formula & space group & case & measured & method & remark & work function Φ [eV] \\
\hline
(0 0 1) PdNiSi2 surface & No. 4 & 9.3 Å thick & - & DFT-PBE & - & 4.52 \\
W2MoSi6 & Fmmm & (100) surface, 6.8 Å film & - & DFT-r2SCAN & - & 4.26 \\
LaCu2Sn2 & P4/nmm & (100) surface, 9.0 Å film & - & DFT-PBE & - & 4.01 \\
(1 0 0) LaIrSi3 surface & No. 107 & 6.4 Å thick & - & DFT-PBEsol & - & 4.07 \\
(1 0 0) Nb2VN3 surface & No. 31 & 4.4 Å thick & - & DFT-PBEsol & - & 3.62 \\
(0001) C40 chromium disilicide surface & - & 6.4 Å thick & CrSi2 (P6222): work function = 3.7 eV & DFT-PBE & doubtful & 4.27 \\
Hf3C2N & I4/mmm & (001) surface, 6.9 Å film & - & DFT-PBEsol & - & 3.44 \\
AgAl & I41/amd & (001) surface, 8.4 Å film & - & DFT-PBE & - & 4.45 \\